According to HSE06 ΔSCF on r2SCAN geometries, a Ga atom (neighbours O at 1.82, 1.83 and 1.84 Å; H at 1.67 Å; nearest metal Ga at 3.18 Å; 1.67 Å from the defect) at an O vacancy holding one H (charge +1; as H on metal; the missing O was bonded to 2 In and 1 Ga; nearest metals Ga at 1.9 Å, In at 2.1 Å, In at 2.5 Å, Ga at 3.3 Å and In at 3.7 Å) in low-density amorphous InGaZnO₄ (4.75 g/cm³) (remark: not checked against measurements; a learned potential made the glass; without the cell's charged background, about 0.2 eV higher per unit of positive charge) has a Ga 2p XPS binding energy shift vs. the mean over Ga atoms in the defect-free film of 0.54 eV.
According to DD-r2SCAN, Te on Si's site next to a vacancy of Si in diamond cubic Si (space group Fd-3m) (net spin 1 μB at charge -1 and 0 μB at charge -2) (remark: it has rearranged away from the named sites; one vibration describes it poorly; such barriers missed their lab check, and real ones can be far lower) has a classical activation energy for electron capture at charge -1, from the CC diagram of 0.05 eV and a Marcus barrier for electron capture in charge state -1 of 0.03 eV.